Simulation summary

compound	case	theory	remark	result
strontium–molybdenum neutral-atom pair in isolation	spin treatment: unrestricted, state: lowest found	scalar-relativistic Hartree-Fock	unlike r2SCAN's	net number of unpaired spins at a separation of 0.3 Å 2; net number of unpaired spins at a separation of 1 Å 0.00; net number of unpaired spins at a separation of 1.4 Å 2; net number of unpaired spins at a separation of 1.5 Å 2; net number of unpaired spins at a separation of 1.6 Å 2; net number of unpaired spins at a separation of 1.8 Å 4
helium–bromine neutral-atom pair in isolation	spin treatment: unrestricted, state: lowest found	scalar-relativistic r²SCAN	-	net number of unpaired spins at a separation of 2.2 Å 1; net number of unpaired spins at a separation of 2.4 Å 1; net number of unpaired spins at a separation of 2.6 Å 1; net number of unpaired spins at a separation of 2.8 Å 1
oxygen–calcium neutral-atom pair in isolation	spin treatment: unrestricted, state: lowest found	scalar-relativistic CCSD(T)	unlike r2SCAN's	net number of unpaired spins at a separation of 0.4 Å 2; net number of unpaired spins at a separation of 0.45 Å 2
argon–lead neutral-atom pair in isolation	spin treatment: unrestricted, state: lowest found	scalar-relativistic LDA	unlike r2SCAN's	net number of unpaired spins at a separation of 0.5 Å 2; net number of unpaired spins at a separation of 0.6 Å 2
nickel–rhenium neutral-atom pair in isolation	spin treatment: unrestricted, state: lowest found	scalar-relativistic r²SCAN	-	net number of unpaired spins at a separation of 0.35 Å 1; net number of unpaired spins at a separation of 0.4 Å 1; net number of unpaired spins at a separation of 0.45 Å 1; net number of unpaired spins at a separation of 0.5 Å 3; net number of unpaired spins at a separation of 0.6 Å 3; net number of unpaired spins at a separation of 0.7 Å 3
zinc–hafnium neutral-atom pair in isolation	spin treatment: unrestricted, state: lowest found	scalar-relativistic PBE0	unlike r2SCAN's	net number of unpaired spins at a separation of 2 Å 2
boron–palladium neutral-atom pair in isolation	spin treatment: unrestricted, state: lowest found	scalar-relativistic r²SCAN	-	net number of unpaired spins at a separation of 0.9 Å 1; net number of unpaired spins at a separation of 1 Å 1; net number of unpaired spins at a separation of 1.1 Å 1; net number of unpaired spins at a separation of 1.2 Å 1; net number of unpaired spins at a separation of 1.3 Å 1; net number of unpaired spins at a separation of 1.4 Å 1
an isolated pair of neutral Sr and W atoms	lowest electronic state found, spin-unrestricted	scalar-relativistic LDA	unlike r2SCAN's	net number of unpaired spins at a separation of 1.5 Å 2; net number of unpaired spins at a separation of 1.6 Å 2; net number of unpaired spins at a separation of 1.8 Å 2; net number of unpaired spins at a separation of 2 Å 2